Simulation summary

ZrTiFe2H2 (space group Amm2); PBE; mean atomic volume: 10.5 Å³/atom
α-BiFeO₃, substitutional lanthanum impurity at the iron site, 1 in 6; r2SCAN+rVV10 (remark: doubtful: it includes the strain energy of another functional's geometry); energy of substitution: -3.02 eV
MgNi₂O₄ (space group I4₁/a, no. 88); r²SCAN; mean atomic volume: 9.9 Å³/atom
ordered Sn₀.₂₅Si₀.₅Ge₀.₂₅O₂ (space group Pmmm, no. 47); MACE-MPA-0 (machine-learned potential); Hill shear modulus: 132.3 GPa; VRH-averaged elastic modulus E: 330.9 GPa; highest phonon frequency at q = 0 for the cell used in the calculation: 907.0 cm^-1